DFT results

| crystal | space group | case | functional | remark | net spin magnetic moment per cell [μB] | largest on-site spin moment [μB] |
|---|---|---|---|---|---|---|
| CsMnTe₂ | P1̄, No. 2 | Mn-site Cd (Cd_{Mn}), 1 in every 8 substituted | DFT (PBEsol) | doubtful: the moment doesn't fit the electron count, so bands are partly filled on this k-mesh | 3.833 | 3.546 |
| β-HgS | - | Hg-site Pt (Pt_{Hg}), 1 in every 16 substituted | OFR2 | doubtful: the moment doesn't fit the electron count, so bands are partly filled on this k-mesh | 0.962 | 0.392 |
| Cs₂UBr₆ | Fm3̄m, No. 225 | U-site Ta (Ta_{U}), 1 in every 4 substituted | r2SCAN meta-GGA | - | 6.999 | 2.158 |
| B3 LiCl | - | neutral missing Cl atom (v_{Cl}), supercell of 54 atoms | r2SCAN meta-GGA | - | 1 | 0.039 |
| CaBiS₂Cl | C2/m, No. 12 | Bi-site Ge (Ge_{Bi}), 1 in every 6 substituted | TM | - | 1 | 0.261 |
| La₂Se₃ | P2₁/m, No. 11 | Se-site As (As_{Se}) (4-fold site), 1 in every 24 substituted | r2SCAN+rVV10 | - | 1 | 0.424 |
| In₃Ga₂Al₂P₇ | R3m, No. 160 | neutral missing P atom (v_{P}) (site 5 of 7), supercell of 42 atoms | DFT (PBEsol) | doubtful | 0.333 | 0.033 |
| ordered chalcopyrite ZnSnP₂ | - | Zn-site Co (Co_{Zn}), 12.5% Co-doped | DFT (PBEsol) | doubtful: the moment doesn't fit the electron count, so bands are partly filled on this k-mesh | 0.736 | 0.428 |